crystal & space group & theory & remark & result \\
\hline
monoclinic C$_8$H$_{10}$Mn$_3$N$_8$O$_{10}$ & #14 & r²SCAN+rVV10 & - & elastic stiffness constant C$_{44}$ 15.7 GPa; elastic stiffness constant C$_{55}$ 26.7 GPa; elastic stiffness constant C$_{66}$ 24.5 GPa; elastic stiffness constant C$_{15}$ 23.9 GPa; elastic stiffness constant C$_{25}$ 8.9 GPa; elastic stiffness constant C$_{35}$ 21.5 GPa \\
orthorhombic cesium tantalum selenide (Cs$_3$TaSe$_4$) & #62 & r²SCAN+rVV10 & - & V/N 39 Å³ per atom \\
GeAsSe & C2/m & r²SCAN+rVV10 & - & incompressibility 27 GPa \\
GaCr4Te8 & F-43m & r²SCAN+rVV10 & - & site-projected magnetic moment of Ga 0.03 μ_B; site-projected magnetic moment of Cr 3.09 μ_B \\
rhombohedral protactinium neptunium oxide (Pa$_2$NpO$_7$) & #166 & r2SCAN & - & site-projected magnetic moment of Np 2.64 μ_B \\
monoclinic rubidium praseodymium terbium telluride (Rb$_3$PrTb$_2$Te$_6$) & #12 & r²SCAN+rVV10 & - & conduction-band effective mass 0.49 m_e \\
orthorhombic KNd(CO$_3$)$_2$ & #31 & HSE06 & 4f levels left out & computed energy band gap 6.3 eV \\
triclinic CuGa$_6$Sb$_7$Te$_8$Cl$_{24}$ & #2 & r²SCAN+rVV10 & - & energy separation ΔE to the next valence band 0.27 eV \\
tetragonal sodium carbide (Na$_2$C$_2$) & #142 & r²SCAN + spin-orbit coupling & - & energy separation of the spin-split valence bands 0.00 meV; spin-splitting coefficient α$_{VB}$ 0.00 eV Å; CB spin splitting 0.00 meV; spin-splitting coefficient α for conduction electrons 0.00 eV Å \\
monoclinic sodium thallium iron bromide (NaTlFe$_2$Br$_8$) & #12 & r²SCAN+U+rVV10 & - & rate of change of the band gap with pressure -136 meV/GPa; computed dE_g/d ln V 1.60 eV; computed dE_g^dir/d ln V 1.29 eV; logarithmic volume derivative of the magnetic moment 0.03; bulk modulus 11.8 GPa \\
Tl5Se2Cl & P4/ncc & r²SCAN+rVV10 & - & incompressibility 26 GPa \\
monoclinic Ca-Au-Zn compound Ca$_2$Au$_3$Zn & #8 & r2SCAN & - & real dielectric function ε$_1$(633 nm) -3.8; ε″(633 nm) 12 \\